Relaxed structures from a DFT study of the etch step (*O)SiF3 + FNO(g) → *ONO + SiF4(g) (FNO breaking the last Si-O back bond; once the site has reacted with 2 HF) on α-cristobalite SiO2(101) with 4.9 single silanols per nm²

They can include metastable forms, forms that only their symmetry keeps from distorting, and reference structures, such as a clean host or a free molecule. Many lattices were held, and may come from another functional. Learned potentials proposed many of the starting structures, and made any amorphous part.

A slab (4 F, 17 H, 1 N, 64 O and 32 Si atoms), relaxed in r2SCAN+rVV10 with the first 40 atoms held:
118
Lattice="12.8567 0 0 -2.0524 12.6918 0 0 0 25" pbc="T T F"
H 7.08 2.814 6
H 3.353 5.987 6
H -0.375 9.16 6
H 8.755 12.333 6
H 1.73 0.184 6.474
H 10.859 3.357 6.474
H 7.132 6.53 6.474
H 3.405 9.703 6.474
O 5.86 1.102 7.332
O 2.133 4.275 7.332
O 11.262 7.448 7.332
O 7.535 10.621 7.332
Si 6.589 2.542 7.355
Si 2.862 5.715 7.355
Si -0.866 8.888 7.355
Si 8.264 12.061 7.355
Si 2.254 0.295 7.843
O 9.267 0.518 7.774
Si 11.383 3.467 7.843
O 5.539 3.691 7.774
Si 7.656 6.64 7.843
O 1.812 6.864 7.774
Si 3.929 9.813 7.843
O 10.941 10.037 7.774
O 0 2.816 7.898
O 9.129 5.989 7.898
O 5.402 9.162 7.898
O 1.675 12.335 7.898
Si 5.232 0.017 8.345
O 2.383 1.84 8.29
Si 1.505 3.19 8.345
O 11.512 5.013 8.29
Si 10.634 6.363 8.345
O 7.785 8.186 8.29
Si 6.907 9.536 8.345
O 4.058 11.358 8.29
O 7.806 2.577 8.414
O 4.078 5.75 8.414
O 0.351 8.923 8.414
O 9.481 12.096 8.414
Si 5.371 4.892 8.846
Si 9.105 1.72 8.853
O 10.409 2.672 8.873
O 6.681 5.84 8.866
Si 1.652 8.065 8.851
O 2.953 9.024 8.863
Si 10.779 11.238 8.852
O -0.773 12.191 8.864
O 1.541 3.88 9.801
O 10.688 7.013 9.822
O 6.952 10.155 9.829
O 5.283 0.602 9.854
O 5.117 4.296 10.322
O 1.47 7.488 10.346
O 8.911 1.144 10.369
O 10.551 10.684 10.351
H 5.445 11.938 10.897
O 0.174 2.207 11.23
O 1.634 11.713 11.219
Si 4.54 0.403 11.283
Si 0.908 3.652 11.263
O 9.127 5.496 11.255
Si 10.023 6.843 11.278
O 5.454 8.533 11.315
Si 6.249 9.936 11.268
O 3.566 1.666 11.545
O 5.212 11.185 11.459
O -0.137 4.829 11.613
O 9.071 8.106 11.584
Si 9.492 1.493 11.849
Si 5.661 4.497 11.83
O 7.141 3.853 11.931
Si 1.95 7.72 11.877
Si 11.054 10.901 11.875
O 10.943 0.844 12.066
O 9.602 3.079 12.131
O 3.405 7.073 12.128
O -0.365 10.204 12.079
O 5.797 6.062 12.199
O 2.072 9.297 12.218
O -1.613 12.466 12.234
Si 8.627 4.368 12.285
Si 1.17 10.63 12.337
Si 12.496 1.171 12.354
O 2.085 3.688 12.369
O 11.155 6.763 12.425
Si 4.952 7.43 12.404
O 7.393 9.971 12.399
O 5.596 0.39 12.515
H 4.192 12.357 12.472
Si 3.365 2.765 12.721
O 4.669 3.715 12.839
Si -0.345 5.942 12.786
O 0.877 6.995 12.835
Si 8.744 9.169 12.765
O 8.479 0.828 12.93
O 9.978 10.219 12.875
O -0.18 1.834 13.83
O 8.725 5.014 13.777
O 1.305 11.286 13.824
O 5.125 8.001 13.907
H 0.734 1.927 14.143
O 2.971 2.024 14.118
O -0.454 5.251 14.241
H 6.015 8.217 14.215
O 8.451 8.4 14.166
H 3.392 1.175 14.298
H 12.098 4.339 14.289
H 8.89 7.554 14.309
H 2.101 11.067 14.317
Si 8.032 1.079 14.439
H 8.269 4.537 14.479
F 7.181 2.406 14.552
F 7.748 11.407 14.833
N 9.212 12.005 14.964
F 5.108 12.591 14.979
F 9.258 1.341 15.389
O 9.683 11.657 15.924

A slab (4 F, 17 H, 1 N, 64 O and 32 Si atoms), relaxed in r2SCAN+rVV10 with the first 40 atoms held:
118
Lattice="12.8567 0 0 -2.0524 12.6918 0 0 0 25" pbc="T T F"
H 7.08 2.814 6
H 3.353 5.987 6
H -0.375 9.16 6
H 8.755 12.333 6
H 1.73 0.184 6.474
H 10.859 3.357 6.474
H 7.132 6.53 6.474
H 3.405 9.703 6.474
O 5.86 1.102 7.332
O 2.133 4.275 7.332
O 11.262 7.448 7.332
O 7.535 10.621 7.332
Si 6.589 2.542 7.355
Si 2.862 5.715 7.355
Si -0.866 8.888 7.355
Si 8.264 12.061 7.355
Si 2.254 0.295 7.843
O 9.267 0.518 7.774
Si 11.383 3.467 7.843
O 5.539 3.691 7.774
Si 7.656 6.64 7.843
O 1.812 6.864 7.774
Si 3.929 9.813 7.843
O 10.941 10.037 7.774
O 0 2.816 7.898
O 9.129 5.989 7.898
O 5.402 9.162 7.898
O 1.675 12.335 7.898
Si 5.232 0.017 8.345
O 2.383 1.84 8.29
Si 1.505 3.19 8.345
O 11.512 5.013 8.29
Si 10.634 6.363 8.345
O 7.785 8.186 8.29
Si 6.907 9.536 8.345
O 4.058 11.358 8.29
O 7.806 2.577 8.414
O 4.078 5.75 8.414
O 0.351 8.923 8.414
O 9.481 12.096 8.414
Si 5.375 4.893 8.839
Si 9.102 1.717 8.861
O 10.406 2.668 8.868
O 6.678 5.849 8.863
Si 1.653 8.064 8.85
O 2.954 9.023 8.86
Si 10.779 11.238 8.852
O -0.777 12.193 8.861
O 5.261 0.62 9.848
O 1.518 3.855 9.817
O 10.689 7.037 9.809
O 6.974 10.144 9.838
O 5.156 4.283 10.31
O 1.491 7.463 10.337
O 10.555 10.674 10.349
O 8.889 1.145 10.379
H 5.563 12.082 10.969
O 9.067 5.553 11.212
Si 9.994 6.874 11.248
O 1.523 11.775 11.158
Si 4.467 0.438 11.25
O 0.052 2.261 11.263
Si 0.859 3.665 11.277
O 5.358 8.641 11.323
Si 6.218 10 11.254
O 5.244 11.288 11.426
O 3.55 1.741 11.527
O 9.037 8.149 11.533
O -0.136 4.895 11.606
Si 5.674 4.548 11.815
Si 9.425 1.541 11.878
Si 1.926 7.776 11.868
Si 11.03 10.935 11.876
O 9.615 3.136 12.035
O 7.142 3.91 12.017
O 10.855 0.841 12.129
O 5.792 6.136 12.098
O 2.037 9.364 12.112
O -0.405 10.227 12.137
O 3.378 7.148 12.206
O -1.668 12.508 12.187
Si 8.654 4.416 12.28
Si 1.133 10.691 12.312
Si 12.413 1.19 12.375
O 2.018 3.656 12.406
O 11.113 6.805 12.405
Si 4.939 7.479 12.384
O 7.345 9.993 12.433
O 5.469 0.351 12.522
H 4.138 12.392 12.465
Si 3.367 2.825 12.724
Si 8.733 9.189 12.723
O 4.638 3.825 12.815
Si -0.37 6.008 12.771
O 0.837 7.078 12.827
O 8.365 0.948 12.938
O 9.927 10.262 12.86
O 8.85 5.091 13.749
O 1.337 11.317 13.79
O -0.263 1.805 13.866
O 5.292 7.991 13.893
H 2.111 11.885 13.893
O 8.426 8.414 14.128
H 0.63 1.858 14.228
O 3.122 2.112 14.161
O -0.466 5.34 14.238
H 6.182 7.746 14.179
H 11.916 4.507 14.324
H 8.941 7.617 14.31
F 5.195 12.086 14.387
Si 7.913 1.084 14.505
H 8.71 4.455 14.466
H 3.905 1.816 14.638
F 8.508 2.604 14.746
N 6.688 10.91 14.73
F 6.435 1.497 14.946
O 6.305 10.121 15.38
F 8.899 0.453 15.622

A slab (4 F, 17 H, 1 N, 64 O and 32 Si atoms), relaxed in r2SCAN+rVV10 with the first 40 atoms held:
118
Lattice="12.8567 0 0 -2.0524 12.6918 0 0 0 25" pbc="T T F"
H 7.08 2.814 6
H 3.353 5.987 6
H -0.375 9.16 6
H 8.755 12.333 6
H 1.73 0.184 6.474
H 10.859 3.357 6.474
H 7.132 6.53 6.474
H 3.405 9.703 6.474
O 5.86 1.102 7.332
O 2.133 4.275 7.332
O 11.262 7.448 7.332
O 7.535 10.621 7.332
Si 6.589 2.542 7.355
Si 2.862 5.715 7.355
Si -0.866 8.888 7.355
Si 8.264 12.061 7.355
Si 2.254 0.295 7.843
O 9.267 0.518 7.774
Si 11.383 3.467 7.843
O 5.539 3.691 7.774
Si 7.656 6.64 7.843
O 1.812 6.864 7.774
Si 3.929 9.813 7.843
O 10.941 10.037 7.774
O 0 2.816 7.898
O 9.129 5.989 7.898
O 5.402 9.162 7.898
O 1.675 12.335 7.898
Si 5.232 0.017 8.345
O 2.383 1.84 8.29
Si 1.505 3.19 8.345
O 11.512 5.013 8.29
Si 10.634 6.363 8.345
O 7.785 8.186 8.29
Si 6.907 9.536 8.345
O 4.058 11.358 8.29
O 7.806 2.577 8.414
O 4.078 5.75 8.414
O 0.351 8.923 8.414
O 9.481 12.096 8.414
Si 5.368 4.894 8.839
Si 9.097 1.715 8.868
O 10.407 2.662 8.877
O 6.682 5.837 8.862
Si 1.653 8.066 8.854
O 2.954 9.026 8.858
Si 10.78 11.235 8.851
O -0.775 12.194 8.863
O 5.262 0.658 9.833
O 1.538 3.844 9.822
O 10.669 7.017 9.822
O 7.099 10.119 9.825
O 5.062 4.329 10.309
O 10.583 10.651 10.342
O 8.844 1.117 10.381
O 1.491 7.509 10.357
H 5.828 12.089 10.639
Si 6.343 10.039 11.239
O 5.42 11.386 11.177
Si 4.683 0.507 11.334
O 0.097 2.301 11.333
Si 0.93 3.688 11.309
Si 10.063 6.856 11.306
O 9.262 5.465 11.37
O 5.408 8.752 11.366
O 1.735 11.862 11.387
O -0.032 4.939 11.648
O 9.059 8.094 11.612
O 3.879 1.805 11.791
O 7.14 3.989 11.768
Si 5.685 4.667 11.762
Si 9.392 1.415 11.914
Si 2.004 7.806 11.871
Si -1.745 10.928 11.85
O 10.887 0.815 11.997
O 5.898 6.254 11.987
H 4.517 12.222 11.951
O 3.461 7.162 12.117
O -0.291 10.284 12.073
O -1.623 12.511 12.131
O 9.48 2.991 12.197
O 2.127 9.388 12.158
O 6.012 0.31 12.304
Si 8.605 4.345 12.325
Si 12.423 1.166 12.35
O 2.109 3.663 12.41
O 11.237 6.901 12.41
Si 5.002 7.54 12.381
O 7.466 10.086 12.405
Si 1.232 10.709 12.425
Si -0.286 6.063 12.798
Si 8.799 9.208 12.751
Si 3.497 2.968 12.867
O 4.672 4.079 12.869
O 0.964 7.085 12.868
O 10.045 10.233 12.861
O 8.503 0.622 13.04
F 6.712 2.23 13.688
O 8.601 4.945 13.833
O 12.517 1.645 13.899
O 5.231 7.981 13.916
O 1.294 11.233 13.945
Si 6.828 0.638 14.026
F 4.937 11.686 14.048
N 7.728 12.157 14.04
O -0.576 5.407 14.245
H 6.138 8.119 14.218
O 8.429 8.532 14.183
H 0.535 1.644 14.305
O 3.206 2.352 14.329
H 2.063 11.718 14.277
H 8.284 4.355 14.525
H 8.929 7.759 14.467
H 0.101 4.858 14.647
F 5.289 0.565 14.686
H 3.913 1.797 14.697
O 7.292 11.779 14.972
F 7.648 0.862 15.415

A slab (4 F, 17 H, 1 N, 64 O and 32 Si atoms), relaxed in r2SCAN+rVV10 with the first 40 atoms held:
118
Lattice="12.8567 0 0 -2.0524 12.6918 0 0 0 25" pbc="T T F"
H 7.08 2.814 6
H 3.353 5.987 6
H -0.375 9.16 6
H 8.755 12.333 6
H 1.73 0.184 6.474
H 10.859 3.357 6.474
H 7.132 6.53 6.474
H 3.405 9.703 6.474
O 5.86 1.102 7.332
O 2.133 4.275 7.332
O 11.262 7.448 7.332
O 7.535 10.621 7.332
Si 6.589 2.542 7.355
Si 2.862 5.715 7.355
Si -0.866 8.888 7.355
Si 8.264 12.061 7.355
Si 2.254 0.295 7.843
O 9.267 0.518 7.774
Si 11.383 3.467 7.843
O 5.539 3.691 7.774
Si 7.656 6.64 7.843
O 1.812 6.864 7.774
Si 3.929 9.813 7.843
O 10.941 10.037 7.774
O 0 2.816 7.898
O 9.129 5.989 7.898
O 5.402 9.162 7.898
O 1.675 12.335 7.898
Si 5.232 0.017 8.345
O 2.383 1.84 8.29
Si 1.505 3.19 8.345
O 11.512 5.013 8.29
Si 10.634 6.363 8.345
O 7.785 8.186 8.29
Si 6.907 9.536 8.345
O 4.058 11.358 8.29
O 7.806 2.577 8.414
O 4.078 5.75 8.414
O 0.351 8.923 8.414
O 9.481 12.096 8.414
Si 9.102 1.718 8.85
Si 10.778 11.238 8.849
O 10.408 2.669 8.873
Si 5.378 4.892 8.855
O 6.679 5.849 8.863
Si 1.651 8.063 8.853
O 2.953 9.022 8.864
O -0.775 12.191 8.864
O 1.554 3.92 9.779
O 10.66 7.04 9.809
O 6.951 10.154 9.83
O 5.254 0.599 9.861
O 5.21 4.296 10.348
O 1.463 7.472 10.343
O 10.544 10.668 10.34
O 8.889 1.121 10.355
H 5.437 11.972 10.875
O 0.284 2.187 11.193
Si 0.929 3.669 11.235
O 9.151 5.447 11.217
Si 4.529 0.431 11.309
Si 9.976 6.837 11.251
O 5.438 8.573 11.341
Si 6.235 9.973 11.267
O 1.654 11.722 11.286
O 5.201 11.222 11.44
O 3.539 1.689 11.573
O -0.167 4.805 11.581
O 8.989 8.069 11.586
Si 9.555 1.436 11.808
O 11.037 0.836 11.901
Si 5.711 4.529 11.875
Si 1.942 7.692 11.877
Si 11.067 10.869 11.858
O -0.357 10.157 12.038
O 9.622 3.016 12.093
O 7.187 3.925 12.122
O 3.403 7.063 12.129
O 5.809 6.106 12.204
O 2.063 9.266 12.221
O -1.56 12.43 12.211
Si 12.567 1.146 12.292
O 2.101 3.774 12.339
Si 8.725 4.344 12.331
O 11.139 6.811 12.377
Si 4.941 7.454 12.416
O 7.39 10.034 12.399
Si 1.163 10.603 12.357
O 5.59 0.504 12.536
H 4.275 12.565 12.517
Si 3.357 2.826 12.721
Si -0.401 5.938 12.724
Si 8.719 9.174 12.745
O 4.682 3.744 12.847
O 0.876 6.923 12.826
O 9.983 10.181 12.845
O 8.639 0.652 12.943
O -0.147 1.811 13.772
O 8.988 4.947 13.818
O 5.101 8.02 13.924
O 1.251 11.191 13.868
N 7.424 12.618 13.985
H 0.754 1.8 14.133
O 2.886 2.174 14.134
H 9.912 4.953 14.112
O -0.777 5.215 14.137
H 6 8.181 14.24
O 8.366 8.447 14.156
H -0.342 4.378 14.338
H 2.082 11.036 14.326
H 8.816 7.624 14.372
H 3.44 1.527 14.583
O 6.749 12.157 14.799
F 3.994 11.65 14.918
F 6.814 1.464 15.072
Si 6.052 0.289 15.747
F 4.548 0.708 15.932
F 6.67 0 17.149

A slab (4 F, 17 H, 1 N, 64 O and 32 Si atoms), relaxed in r2SCAN+rVV10 with the first 40 atoms held:
118
Lattice="12.8567 0 0 -2.0524 12.6918 0 0 0 25" pbc="T T F"
H 7.08 2.814 6
H 3.353 5.987 6
H -0.375 9.16 6
H 8.755 12.333 6
H 1.73 0.184 6.474
H 10.859 3.357 6.474
H 7.132 6.53 6.474
H 3.405 9.703 6.474
O 5.86 1.102 7.332
O 2.133 4.275 7.332
O 11.262 7.448 7.332
O 7.535 10.621 7.332
Si 6.589 2.542 7.355
Si 2.862 5.715 7.355
Si -0.866 8.888 7.355
Si 8.264 12.061 7.355
Si 2.254 0.295 7.843
O 9.267 0.518 7.774
Si 11.383 3.467 7.843
O 5.539 3.691 7.774
Si 7.656 6.64 7.843
O 1.812 6.864 7.774
Si 3.929 9.813 7.843
O 10.941 10.037 7.774
O 0 2.816 7.898
O 9.129 5.989 7.898
O 5.402 9.162 7.898
O 1.675 12.335 7.898
Si 5.232 0.017 8.345
O 2.383 1.84 8.29
Si 1.505 3.19 8.345
O 11.512 5.013 8.29
Si 10.634 6.363 8.345
O 7.785 8.186 8.29
Si 6.907 9.536 8.345
O 4.058 11.358 8.29
O 7.806 2.577 8.414
O 4.078 5.75 8.414
O 0.351 8.923 8.414
O 9.481 12.096 8.414
Si 9.101 1.72 8.845
Si 5.381 4.895 8.845
O 10.408 2.666 8.87
O 6.679 5.854 8.86
Si 1.65 8.063 8.854
O 2.952 9.021 8.863
Si 10.777 11.238 8.856
O -0.776 12.191 8.862
O 1.549 3.833 9.824
O 10.68 7.062 9.798
O 6.968 10.152 9.83
O 5.253 0.606 9.858
O 8.859 1.13 10.348
O 5.226 4.295 10.331
O 1.458 7.471 10.344
O 10.546 10.695 10.36
H 5.573 12.089 10.868
O 9.092 5.544 11.187
Si 9.978 6.895 11.232
O 1.521 11.765 11.188
Si 4.49 0.416 11.28
O 0.05 2.242 11.254
Si 0.885 3.629 11.278
O 5.337 8.682 11.334
Si 6.227 10.02 11.259
O 5.269 11.333 11.395
O 9.013 8.148 11.549
O 3.607 1.729 11.596
O -0.112 4.87 11.572
Si 9.438 1.53 11.818
Si 5.702 4.615 11.846
Si 1.906 7.746 11.88
Si 11.001 10.929 11.899
O 10.847 0.8 12.041
O 9.627 3.12 11.983
O 7.171 4.004 12.144
O 5.8 6.205 12.098
O -0.43 10.222 12.148
O 3.367 7.13 12.169
O 1.991 9.332 12.163
Si 8.718 4.426 12.294
Si 1.109 10.676 12.327
H 4.152 12.244 12.347
O -1.693 12.495 12.257
Si 12.39 1.188 12.373
O 2.028 3.622 12.421
O 11.121 6.824 12.372
Si 4.913 7.525 12.401
O 7.349 10.026 12.419
O 5.529 0.243 12.522
Si -0.403 5.97 12.725
Si 8.692 9.189 12.749
Si 3.406 2.843 12.766
O 4.638 3.894 12.815
O 0.839 6.998 12.845
O 8.355 0.993 12.895
O 9.92 10.233 12.885
O -0.299 1.899 13.811
O 9.018 4.989 13.79
O 1.292 11.31 13.812
O 5.13 8.037 13.917
H 2.033 11.921 13.916
H 9.947 4.973 14.076
O -0.779 5.215 14.12
O 8.372 8.396 14.133
O 3.269 2.148 14.221
H 6.034 8.205 14.213
H -0.369 4.356 14.288
H 8.753 7.519 14.259
Si 7.779 0.968 14.378
H 0.034 1.356 14.556
F 6.63 2.015 14.608
F 5.174 12.233 14.721
H 4.055 2.182 14.774
N -1.06 11.465 15.246
F 8.914 1.305 15.409
F 0.611 0.296 15.744
O -0.62 10.903 16.103

A slab (4 F, 17 H, 1 N, 64 O and 32 Si atoms), relaxed in r2SCAN+rVV10 with the first 40 atoms held:
118
Lattice="12.8567 0 0 -2.0524 12.6918 0 0 0 25" pbc="T T F"
H 7.08 2.814 6
H 3.353 5.987 6
H -0.375 9.16 6
H 8.755 12.333 6
H 1.73 0.184 6.474
H 10.859 3.357 6.474
H 7.132 6.53 6.474
H 3.405 9.703 6.474
O 5.86 1.102 7.332
O 2.133 4.275 7.332
O 11.262 7.448 7.332
O 7.535 10.621 7.332
Si 6.589 2.542 7.355
Si 2.862 5.715 7.355
Si -0.866 8.888 7.355
Si 8.264 12.061 7.355
Si 2.254 0.295 7.843
O 9.267 0.518 7.774
Si 11.383 3.467 7.843
O 5.539 3.691 7.774
Si 7.656 6.64 7.843
O 1.812 6.864 7.774
Si 3.929 9.813 7.843
O 10.941 10.037 7.774
O 0 2.816 7.898
O 9.129 5.989 7.898
O 5.402 9.162 7.898
O 1.675 12.335 7.898
Si 5.232 0.017 8.345
O 2.383 1.84 8.29
Si 1.505 3.19 8.345
O 11.512 5.013 8.29
Si 10.634 6.363 8.345
O 7.785 8.186 8.29
Si 6.907 9.536 8.345
O 4.058 11.358 8.29
O 7.806 2.577 8.414
O 4.078 5.75 8.414
O 0.351 8.923 8.414
O 9.481 12.096 8.414
Si 9.106 1.719 8.849
Si 10.776 11.237 8.85
O 10.408 2.672 8.868
Si 5.377 4.89 8.851
O 6.677 5.849 8.862
Si 1.652 8.067 8.859
O 2.955 9.022 8.863
O -0.776 12.189 8.863
O 5.268 0.61 9.848
O 1.54 3.874 9.805
O 10.666 7.051 9.804
O 6.941 10.153 9.832
O 5.198 4.28 10.334
O 10.513 10.677 10.339
O 8.923 1.123 10.358
O 1.478 7.521 10.372
H 5.463 12.042 10.934
O 0.105 2.236 11.224
O 9.044 5.562 11.202
Si 9.948 6.901 11.233
O 1.598 11.744 11.221
Si 4.509 0.43 11.271
Si 0.875 3.66 11.253
Si 6.215 9.999 11.266
O 5.388 8.616 11.352
O 5.195 11.259 11.438
O 3.547 1.71 11.506
O 9.002 8.167 11.543
O -0.156 4.865 11.567
Si 9.481 1.546 11.83
Si 5.665 4.535 11.865
Si 1.902 7.763 11.923
Si 11.02 10.91 11.858
O 9.629 3.142 11.971
O -0.403 10.203 12.036
O 10.904 0.87 12.14
O 7.152 3.956 12.127
O 5.747 6.12 12.154
O 3.362 7.149 12.232
O -1.646 12.481 12.184
Si 8.685 4.421 12.292
O 1.993 9.332 12.299
Si 12.474 1.184 12.36
O 2.031 3.691 12.384
O 11.09 6.825 12.378
Si 4.925 7.482 12.426
O 7.355 10.058 12.41
Si 1.108 10.689 12.359
O 5.565 0.434 12.501
H 4.109 12.357 12.489
Si 3.338 2.782 12.707
Si -0.434 5.971 12.721
Si 8.697 9.221 12.738
O 4.62 3.764 12.828
O 0.821 6.981 12.843
O 8.407 0.978 12.9
O 9.947 10.237 12.869
O -0.12 1.831 13.828
O 8.971 4.96 13.799
O 1.229 11.447 13.78
O 5.217 8.009 13.935
H 0.8 1.797 14.14
O 2.971 2 14.088
H 9.899 4.961 14.082
O -0.815 5.225 14.12
O 8.339 8.438 14.122
H 3.365 1.124 14.211
H 6.152 8.099 14.174
H -0.374 4.392 14.326
Si 7.888 1.055 14.404
H 8.851 7.656 14.354
F 6.847 2.196 14.641
H 1.491 10.926 14.568
F 5.177 12.372 14.795
N 3.798 10.008 15.29
F 9.088 1.294 15.389
F 2.22 10.067 15.797
O 4.452 9.804 16.167

A slab (17 H, 1 N, 64 O and 31 Si atoms), relaxed in r2SCAN+rVV10 with the first 40 atoms held:
113
Lattice="12.8567 0 0 -2.0524 12.6918 0 0 0 25" pbc="T T F"
H 7.08 2.814 6
H 3.353 5.987 6
H -0.375 9.16 6
H 8.755 12.333 6
H 1.73 0.184 6.474
H 10.859 3.357 6.474
H 7.132 6.53 6.474
H 3.405 9.703 6.474
O 5.86 1.102 7.332
O 2.133 4.275 7.332
O 11.262 7.448 7.332
O 7.535 10.621 7.332
Si 6.589 2.542 7.355
Si 2.862 5.715 7.355
Si -0.866 8.888 7.355
Si 8.264 12.061 7.355
Si 2.254 0.295 7.843
O 9.267 0.518 7.774
Si 11.383 3.467 7.843
O 5.539 3.691 7.774
Si 7.656 6.64 7.843
O 1.812 6.864 7.774
Si 3.929 9.813 7.843
O 10.941 10.037 7.774
O 0 2.816 7.898
O 9.129 5.989 7.898
O 5.402 9.162 7.898
O 1.675 12.335 7.898
Si 5.232 0.017 8.345
O 2.383 1.84 8.29
Si 1.505 3.19 8.345
O 11.512 5.013 8.29
Si 10.634 6.363 8.345
O 7.785 8.186 8.29
Si 6.907 9.536 8.345
O 4.058 11.358 8.29
O 7.806 2.577 8.414
O 4.078 5.75 8.414
O 0.351 8.923 8.414
O 9.481 12.096 8.414
Si 10.777 11.237 8.849
Si 9.106 1.719 8.852
O 10.408 2.672 8.868
Si 5.379 4.892 8.851
O 6.679 5.85 8.862
Si 1.651 8.066 8.854
O 2.954 9.021 8.864
O -0.774 12.189 8.865
O 1.539 3.872 9.805
O 10.666 7.049 9.803
O 6.94 10.153 9.831
O 5.266 0.603 9.853
O 5.207 4.293 10.34
O 10.53 10.671 10.339
O 8.922 1.136 10.364
O 1.453 7.501 10.356
H 5.451 12.034 10.947
O 0.12 2.213 11.219
Si 0.869 3.648 11.249
O 9.076 5.511 11.187
Si 9.947 6.874 11.23
Si 4.521 0.46 11.286
O 5.391 8.606 11.345
Si 6.207 9.998 11.265
O 1.635 11.755 11.289
O 5.172 11.243 11.428
O 3.517 1.72 11.485
O 8.98 8.123 11.544
O -0.175 4.841 11.561
Si 9.468 1.519 11.853
Si 5.668 4.551 11.872
Si 1.901 7.726 11.898
Si 11.022 10.893 11.864
O 10.908 0.856 12.125
O 9.611 3.11 12.064
O -0.391 10.203 12.058
O 7.149 3.963 12.156
O 5.757 6.13 12.183
O 3.361 7.104 12.167
O -1.648 12.462 12.207
Si 8.687 4.416 12.319
O 1.996 9.295 12.277
Si 12.472 1.169 12.356
O 2.019 3.696 12.387
O 11.095 6.817 12.37
Si 4.908 7.486 12.423
O 7.359 10.044 12.401
Si 1.132 10.656 12.363
O 5.544 0.579 12.531
H 4.208 12.623 12.598
Si 3.332 2.793 12.691
Si -0.438 5.953 12.714
Si 8.689 9.188 12.735
O 4.617 3.769 12.822
O 0.826 6.953 12.835
O 8.388 0.857 12.905
O 9.95 10.198 12.857
O -0.126 1.828 13.824
O 8.963 5.052 13.793
O 1.286 11.364 13.824
O 5.1 8.032 13.933
N 8.029 1.738 14.116
H 0.795 1.801 14.129
O 2.977 2.019 14.083
H 9.885 5.024 14.095
O -0.813 5.211 14.119
O 8.359 8.405 14.122
H 8.719 7.517 14.24
H 6.002 8.213 14.226
H 3.466 1.204 14.257
H -0.397 4.359 14.298
H 1.243 10.796 14.598
O 7.302 1.183 14.806

A slab (17 H, 1 N, 64 O and 31 Si atoms), relaxed in r2SCAN+rVV10 with the first 40 atoms held:
113
Lattice="12.8567 0 0 -2.0524 12.6918 0 0 0 25" pbc="T T F"
H 7.08 2.814 6
H 3.353 5.987 6
H -0.375 9.16 6
H 8.755 12.333 6
H 1.73 0.184 6.474
H 10.859 3.357 6.474
H 7.132 6.53 6.474
H 3.405 9.703 6.474
O 5.86 1.102 7.332
O 2.133 4.275 7.332
O 11.262 7.448 7.332
O 7.535 10.621 7.332
Si 6.589 2.542 7.355
Si 2.862 5.715 7.355
Si -0.866 8.888 7.355
Si 8.264 12.061 7.355
Si 2.254 0.295 7.843
O 9.267 0.518 7.774
Si 11.383 3.467 7.843
O 5.539 3.691 7.774
Si 7.656 6.64 7.843
O 1.812 6.864 7.774
Si 3.929 9.813 7.843
O 10.941 10.037 7.774
O 0 2.816 7.898
O 9.129 5.989 7.898
O 5.402 9.162 7.898
O 1.675 12.335 7.898
Si 5.232 0.017 8.345
O 2.383 1.84 8.29
Si 1.505 3.19 8.345
O 11.512 5.013 8.29
Si 10.634 6.363 8.345
O 7.785 8.186 8.29
Si 6.907 9.536 8.345
O 4.058 11.358 8.29
O 7.806 2.577 8.414
O 4.078 5.75 8.414
O 0.351 8.923 8.414
O 9.481 12.096 8.414
Si 9.109 1.722 8.846
Si 10.776 11.237 8.848
O 10.409 2.679 8.865
Si 5.379 4.892 8.851
O 6.68 5.849 8.864
Si 1.651 8.065 8.852
O 2.953 9.021 8.867
O -0.774 12.188 8.867
O 1.54 3.865 9.809
O 10.678 7.028 9.811
O 6.902 10.153 9.837
O 5.245 0.609 9.851
O 5.205 4.29 10.34
O 1.448 7.485 10.348
O 10.522 10.665 10.336
O 8.961 1.16 10.359
O 0.164 2.166 11.226
O 9.13 5.43 11.188
Si 9.971 6.814 11.237
Si 4.487 0.429 11.265
Si 0.882 3.618 11.254
O 5.42 8.539 11.3
Si 6.216 9.949 11.291
O 1.618 11.714 11.251
O 3.496 1.699 11.469
O -0.18 4.792 11.579
O 8.982 8.042 11.557
O 5.186 11.153 11.641
Si 9.5 1.479 11.849
Si 5.675 4.519 11.873
Si 1.91 7.693 11.887
Si 11.028 10.85 11.859
H 5.635 11.97 11.929
O -0.387 10.146 12.027
O 10.942 0.826 12.128
O 7.157 3.926 12.143
O 3.372 7.07 12.142
O 9.606 3.05 12.18
O 5.766 6.089 12.218
O -1.627 12.412 12.231
Si 8.69 4.376 12.34
O 2.008 9.262 12.27
Si 1.129 10.615 12.332
Si 12.507 1.129 12.365
O 2.033 3.686 12.392
O 11.113 6.776 12.383
Si 4.917 7.455 12.404
O 7.398 9.975 12.398
O 5.472 0.501 12.553
Si 3.333 2.762 12.686
Si -0.42 5.912 12.729
Si 8.717 9.116 12.742
H 3.919 12.383 12.72
O 8.417 0.711 12.834
O 4.634 3.715 12.818
O 0.845 6.913 12.83
O 9.975 10.132 12.854
O -0.094 1.793 13.831
O 8.931 5.057 13.802
O 1.283 11.334 13.791
O 5.093 8.037 13.904
N 7.997 1.48 14.118
H 0.83 1.774 14.132
O 2.976 1.976 14.072
H 9.844 5.02 14.127
O -0.78 5.182 14.142
O 8.401 8.343 14.139
H 3.444 1.143 14.215
H 8.693 7.426 14.22
H 5.994 8.207 14.208
H -0.381 4.319 14.308
H 1.216 10.769 14.565
O 7.287 0.844 14.749
